DFT results

Formula & Space group & Case & measured & Theory & Remark & Result \\
\hline
Co7Pt3 & No. 12 & - & - & SevenNet-0 (machine-learned potential) & without LO-TO splitting & ω_max(Γ) 215 1/cm \\
Ba3V2O8 (barium orthovanadate) & No. 166 & - & a = 5.78, c = 21.34 Å (single crystal, 298 K), density = 5.14 g/cm³ & HSE & - & a-axis lattice constant 5.808 Å; lattice constant c 21.25 Å; mass per unit volume 5.151 g/cm³; average nearest-neighbor distance 1.920 Å; avg. distance from Ba to its 6 NNs 2.808 Å \\
Al3AsPSb & No. 156 & point defect Si(As) (site 1 of 2), 1 in 8 & - & PET-OMAD-S (machine-learned potential) & - & substitution energy 1.57 eV \\
BaIn5Y4(110) & No. 123 & 8.0 Å film & - & GGA-PBEsol & - & DOS near E_F (about ±0.2 eV) 0.982 states/eV per atom \\
rocksalt gadolinium monophosphide & - & - & - & LDA & - & DOS near E_F (about ±0.2 eV) 0.125 states/eV per atom; near-E_F spin polarization 14.44 %; maximum site-projected spin moment 7.064 Bohr magnetons \\
BaTiF6 (barium fluorotitanate) & No. 166 & (11-20) face, 11.1 Å film & - & vdW-DF-cx & - & VBM depth below vacuum 8.81 eV \\
Sr3Cu3Zn8 & Immm & - & - & MS0 & - & DOS near E_F (about ±0.4 eV) 0.429 states/eV per atom \\
AlCo2Si2 & No. 164 & point defect In(Co), 1 in 12 & - & r²SCAN & - & DOS near E_F (about ±0.4 eV) 0.229 states/eV per atom \\
GeSe3Sr(001) & No. 12 & 14.1 Å film & - & LDA & - & calculated direct gap E_g,dir 1.486 eV \\
Mg2ZrFeRh4 & P4/mmm & Ca substituting for Mg (site 2 of 2), 1 in 8 & - & r²SCAN & - & DOS near E_F (about ±0.4 eV) 0.281 states/eV per atom; near-E_F spin polarization -4.16 %; total spin moment m_s of the cell 17.27 Bohr magnetons; maximum site-projected spin moment 3.512 Bohr magnetons \\
CaSc2In3 & P4/mmm & - & - & GGA-PBEsol & - & lowest Γ-point phonon frequency excluding acoustic modes (imaginary reported as negative) 73.73 1/cm \\
CaPtAuAl2 & P4/nmm & neutral Ca vacancy, 30-atom cell, from the pure elements & - & HSE & doubtful: it includes the strain energy of another functional's geometry & energy of formation 3.17 eV \\
LaTi2FeO6 & R3 & - & - & BEEF-vdW & - & DOS near E_F (about ±0.4 eV) 0.496 states/eV per atom; near-E_F spin polarization -76.39 %; maximum site-projected spin moment 3.409 Bohr magnetons \\
WRuNi2 & I4/mmm & (100) surface, 3.6 Å film & - & r²SCAN & - & average nearest-neighbor distance 2.418 Å; separation of the film's two opposite outermost atomic planes 1.870 Å; shortest interatomic distance 2.401 Å \\
InLaSc(100) & No. 129 & 9.4 Å film & - & MS-PBEl & doubtful: it includes the strain energy of another functional's geometry & surface energy per unit area 0.99 J/m2 \\
MnSbTi(010) & No. 62 & 7.6 Å film & - & r²SCAN & doubtful & DOS near E_F (about ±0.2 eV) 0.422 states/eV per atom; near-E_F spin polarization -98.33 %; maximum site-projected spin moment 3.966 Bohr magnetons \\
ordered GaTe0.5Se0.5 & No. 156 & atomically thin sheet, 1 layer & - & rev-vdW-DF2 & - & enthalpy of formation -0.37 eV per atom \\
Rb2TaSCl5 & I4mm & - & - & HISS & - & calculated largest eigenvalue gap in the neighborhood of the Fermi level 3.991 eV; calculated E_LUMO − E_HOMO 3.991 eV \\
W2Co3Ni3 & R32 & - & - & r²SCAN & - & atomic volume 11.6 Å^3/atom \\
Al2HfSc4(10-11) & No. 166 & 4.1 Å film & - & SOGGA & - & calculated energy gap 0.00 eV \\
Al2CuSr & No. 166 & - & - & LDA & - & DOS near E_F (about ±0.4 eV) 0.581 states/eV per atom \\
Pt2GaSi & P21/m & - & - & GGA-PBEsol & - & DOS near E_F (about ±0.2 eV) 0.224 states/eV per atom; modulus of rigidity (Hill average) 68.85 GPa; Young's modulus (Voigt–Reuss–Hill average) 183.0 GPa; Hill-averaged Poisson ratio 0.329; longitudinal sound velocity v_l (polycrystalline) 4.508 km s⁻¹; isotropic aggregate V_S 2.277 km s⁻¹ \\
NpSb2Y(110) & No. 123 & 6.1 Å film & - & GGA-PBEsol & - & magnetic moment 0.99 μB per atom \\
AgAlHg2Se4 & No. 121 & - & - & r²SCAN & - & atomic volume 27.0 Å^3/atom \\
C4HfTa4V & No. 166 & neutral vanadium on the Hf site, 40-atom cell, from the pure elements & - & PET-OMat-S (machine-learned potential) & - & energy of formation 1.30 eV \\
InMg2Rh3 & No. 65 & point defect Mg(Rh)⁰ (next to 2 In and 6 Mg), 54-atom cell, from the pure elements & - & HSE & doubtful: it includes the strain energy of another functional's geometry & energy of formation 0.34 eV \\
Ag3AuIn4Nb4 & No. 44 & - & - & PET-OMat-S (machine-learned potential) & - & modulus of rigidity (Hill average) 39.64 GPa; Young's modulus (Voigt–Reuss–Hill average) 105.6 GPa; highest Γ-point phonon frequency of the simulation cell 186.9 1/cm; E_mix (ref. NbAuIn and NbAgIn, both P63/mmc) -0.329 meV atom⁻¹; Hill-averaged Poisson ratio 0.331; longitudinal sound velocity v_l (polycrystalline) 4.025 km s⁻¹ \\
Nb12Pd3In & Pmmm & neutral Nb vacancy (site 5 of 5), 32-atom cell, from the pure elements & - & r²SCAN & - & energy of formation 2.32 eV \\
ordered GaP0.75As0.25 & No. 36 & - & GaP0.75As0.25 (alloy, F-43m): band gap = 2.12 eV (300 K, indirect, single-crystal epitaxial film, optical measurement) & GGA-PBEsol & - & calculated largest eigenvalue gap in the neighborhood of the Fermi level 1.064 eV; calculated E_LUMO − E_HOMO 1.064 eV \\
chalcopyrite BCuSe2 & - & point defect Cl(Se), 1 in 16 & - & r2SCAN+rVV10 & - & substitution energy 0.85 eV \\
CaIn2Pt4Y & No. 187 & - & - & GGA-PBEsol & - & lowest Γ-point phonon frequency excluding acoustic modes (imaginary reported as negative) 54.49 1/cm \\
AlAsGaN & No. 17 & point defect V(Ga)⁰, 32-atom cell & - & HSEsol & - & DOS near E_F (about ±0.4 eV) 0.135 states/eV per atom \\